{"formula": "Li₅Sn₂", "sg": "R-3m", "xc": "PBE+D3(BJ)", "average DOS within approximately ±0.4 eV of the Fermi level [states/eV per atom]": 0.162}